{"formula": "(11-20) Cd3S2Te surface", "sg": "No. 156", "case": "10.7 Å thick film", "xc": "HISS+SOC", "calculated Eg^dir [eV]": 2.119}
{"formula": "Ba2YO3F", "sg": "P4/nmm", "case": "(100) surface, 6.5 Å film", "xc": "SevenNet-0 (machine-learned potential)", "surface energy γ [J/m^2]": 0.66}
{"formula": "cubic Laves phase NbCr2", "case": "Hf substituting for Nb, 1 out of 8", "xc": "v2-sregTM", "electronic DOS in a window of about ±0.4 eV centered on the Fermi energy [states/eV per atom]": 1.016}
{"formula": "ZrNbMoIr", "sg": "No. 216", "case": "Sn substituting for Nb, x_Sn = 12.5%", "xc": "vdW-DF3-opt2", "electronic DOS in a window of about ±0.4 eV centered on the Fermi energy [states/eV per atom]": 0.402}
{"formula": "Ba2InGa7", "sg": "P-4m2", "case": "neutral Ba-on-Ga antisite (site 2 of 5), 30-atom cell", "xc": "AM05", "electronic DOS in a window of about ±0.4 eV centered on the Fermi energy [states/eV per atom]": 0.312}
{"formula": "ZnAlAsS", "sg": "R3m", "case": "Hg substituting for Al, 1 in 16", "xc": "HLE17", "calculated largest Eg near the Fermi energy [eV]": 1.780, "calculated E_gap (HOMO-LUMO) [eV]": 0.000}
{"formula": "(100) ScZrSe surface", "sg": "No. 129", "case": "11.3 Å thick film", "xc": "DFT-r2SCAN", "⟨dNN⟩ [Å]": 2.717, "film thickness (nucleus to nucleus) [Å]": 9.824, "shortest interatomic distance [Å]": 2.630}
{"formula": "B2 RhIn", "xc": "OFR2", "electronic DOS in a window of about ±0.4 eV centered on the Fermi energy [states/eV per atom]": 0.508}